Simulation summary

With a collision-limit estimate on r²SCAN-D4//PBE0-D3(BJ), we obtain for the gas-phase reaction Zn(acac)2(NH2Me) → Zn(acac)2 + MeNH2 (acac: acetylacetonato) (remark: not checked against measurements) a log10 of an upper bound on the high-pressure rate constant in s⁻¹ (200 °C) of 12.0 and a log10 of an upper bound on the high-pressure rate constant in s⁻¹ (300 °C) of 12.9.
With a collision-limit estimate on PBE0-D3(BJ), we obtain for the gas-phase reaction PbEt → Pb + Et (remark: not checked against measurements; spin-orbit coupling is treated only roughly) a log10 of an upper bound on the high-pressure rate constant in s⁻¹ (200 °C) of 2.7, a log10 of an upper bound on the high-pressure rate constant in s⁻¹ (300 °C) of 5.0 and a log10 of an upper bound on the high-pressure rate constant in s⁻¹ (400 °C) of 6.6.
With a collision-limit estimate on PBE0-D3(BJ), we obtain for the gas-phase reaction YCp2(NiPr2) → YCp2 + NiPr2 (remark: not checked against measurements) a log10 of an upper bound on the high-pressure rate constant in s⁻¹ (200 °C) of -16.7, a log10 of an upper bound on the high-pressure rate constant in s⁻¹ (300 °C) of -10.1 and a log10 of an upper bound on the high-pressure rate constant in s⁻¹ (400 °C) of -5.5.
With a collision-limit estimate on CCSD(T)//PBE0-D3(BJ), we obtain for the gas-phase reaction PMe2(NCO) → PMe2 + NCO (remark: not checked against measurements) a log10 of an upper bound on the high-pressure rate constant in s⁻¹ (200 °C) of -22.7, a log10 of an upper bound on the high-pressure rate constant in s⁻¹ (300 °C) of -15.5 and a log10 of an upper bound on the high-pressure rate constant in s⁻¹ (400 °C) of -10.4.
Calculations on the gas-phase reaction HfCl3(OMe) → HfCl2(OMe) + Cl with a collision-limit estimate on ωB97M(2)//PBE0-D3(BJ) (remark: not checked against measurements) yield a log10 of an upper bound on the high-pressure rate constant in s⁻¹ (200 °C) of -38.2, a log10 of an upper bound on the high-pressure rate constant in s⁻¹ (300 °C) of -28.4 and a log10 of an upper bound on the high-pressure rate constant in s⁻¹ (400 °C) of -21.5.
Calculations on the gas-phase reaction [Ge(NMe2)2]2 → 2 Ge(NMe2)2 with a collision-limit estimate on ωB97M(2)//PBE0-D3(BJ) (remark: not checked against measurements; at the collision or kT/h limit) yield a log10 of an upper bound on the high-pressure rate constant in s⁻¹ (400 °C) of 13.1.
Calculations on the gas-phase reaction Zn(NiPr2)2 → Zn(NiPr2) + NiPr2 with a collision-limit estimate on PBE0-D3(BJ) (remark: not checked against measurements) yield a log10 of an upper bound on the high-pressure rate constant in s⁻¹ (200 °C) of -11.5, a log10 of an upper bound on the high-pressure rate constant in s⁻¹ (300 °C) of -5.8 and a log10 of an upper bound on the high-pressure rate constant in s⁻¹ (400 °C) of -1.8.
With a collision-limit estimate on PBE0-D3(BJ), we obtain for the gas-phase reaction TaMe5 → TaMe4 + Me (remark: not checked against measurements) a log10 of an upper bound on the high-pressure rate constant in s⁻¹ (200 °C) of -5.8, a log10 of an upper bound on the high-pressure rate constant in s⁻¹ (300 °C) of -1.4 and a log10 of an upper bound on the high-pressure rate constant in s⁻¹ (400 °C) of 1.6.
With a collision-limit estimate on r²SCAN-D4//PBE0-D3(BJ), we obtain for the gas-phase reaction P(SMe)3 → P(SMe)2 + SMe (remark: not checked against measurements) a log10 of an upper bound on the high-pressure rate constant in s⁻¹ (200 °C) of -7.5, a log10 of an upper bound on the high-pressure rate constant in s⁻¹ (300 °C) of -2.9 and a log10 of an upper bound on the high-pressure rate constant in s⁻¹ (400 °C) of 0.3.
With a collision-limit estimate on PBE0-D3(BJ), we obtain for the gas-phase reaction Sc(iBu)3 → Sc(iBu)2 + iBu (remark: not checked against measurements) a log10 of an upper bound on the high-pressure rate constant in s⁻¹ (200 °C) of -10.9, a log10 of an upper bound on the high-pressure rate constant in s⁻¹ (300 °C) of -5.4 and a log10 of an upper bound on the high-pressure rate constant in s⁻¹ (400 °C) of -1.5.
With a collision-limit estimate on ωB97M-V//PBE0-D3(BJ), we obtain for the gas-phase reaction Hf(SMe)4 → Hf(SMe)3 + SMe (remark: not checked against measurements) a log10 of an upper bound on the high-pressure rate constant in s⁻¹ (200 °C) of -23.3, a log10 of an upper bound on the high-pressure rate constant in s⁻¹ (300 °C) of -15.8 and a log10 of an upper bound on the high-pressure rate constant in s⁻¹ (400 °C) of -10.6.
Calculations on the gas-phase reaction GaH2(iBu) → GaH2 + iBu with a collision-limit estimate on r²SCAN-D4//PBE0-D3(BJ) (remark: not checked against measurements) yield a log10 of an upper bound on the high-pressure rate constant in s⁻¹ (200 °C) of -11.5, a log10 of an upper bound on the high-pressure rate constant in s⁻¹ (300 °C) of -6.2 and a log10 of an upper bound on the high-pressure rate constant in s⁻¹ (400 °C) of -2.5.
Calculations on the gas-phase reaction AuMe3(NMe3) → AuMe3 + NMe3 with a collision-limit estimate on CCSD(T)//PBE0-D3(BJ) (remark: not checked against measurements) yield a log10 of an upper bound on the high-pressure rate constant in s⁻¹ (200 °C) of 5.3, a log10 of an upper bound on the high-pressure rate constant in s⁻¹ (300 °C) of 7.6 and a log10 of an upper bound on the high-pressure rate constant in s⁻¹ (400 °C) of 9.2.
Calculations on the gas-phase reaction CH3F → CH2F + H with a collision-limit estimate on ωB97M(2)//PBE0-D3(BJ) (remark: not checked against measurements) yield a log10 of an upper bound on the high-pressure rate constant in s⁻¹ (200 °C) of -29.6, a log10 of an upper bound on the high-pressure rate constant in s⁻¹ (300 °C) of -21.4 and a log10 of an upper bound on the high-pressure rate constant in s⁻¹ (400 °C) of -15.6.
With a collision-limit estimate on CCSD(T)//PBE0-D3(BJ), we obtain for the gas-phase reaction CoCl2(tmeda) → CoCl(tmeda) + Cl (tmeda: tetramethylethylenediamine) (remark: not checked against measurements; the program warned about an electronic state) a log10 of an upper bound on the high-pressure rate constant in s⁻¹ (200 °C) of -29.0, a log10 of an upper bound on the high-pressure rate constant in s⁻¹ (300 °C) of -21.0 and a log10 of an upper bound on the high-pressure rate constant in s⁻¹ (400 °C) of -15.4.
With a collision-limit estimate on ωB97M-V//PBE0-D3(BJ), we obtain for the gas-phase reaction SiCl3(OMe) → SiCl3 + OMe (remark: not checked against measurements) a log10 of an upper bound on the high-pressure rate constant in s⁻¹ (200 °C) of -35.0, a log10 of an upper bound on the high-pressure rate constant in s⁻¹ (300 °C) of -25.6 and a log10 of an upper bound on the high-pressure rate constant in s⁻¹ (400 °C) of -19.0.